{"compound": "amorphous phase of In-Ga-Zn-O with 1:3:2 cation stoichiometry", "system": "O atom (bonded to 2 Ga and 1 Zn; 3.81 Å from the defect) (the higher in coupling of 2 such) at an O vacancy with one H 3.8 Å away (charge -1; as H on metal; the missing O was bonded to 3 Ga; the metals nearest to the vacant site are Ga at 1.4 Å, In at 2.1 Å, Zn at 2.4 Å, Ga at 3.3 Å and Ga at 3.4 Å)", "method": "LAK on r²SCAN geometries", "remark": "such values missed their lab check; a learned potential made the glass; metals trap two of the electrons, and in HSE06 such forms are almost never as stable as charge +1", "¹⁷O quadrupolar coupling constant C_Q [MHz]": 5.00}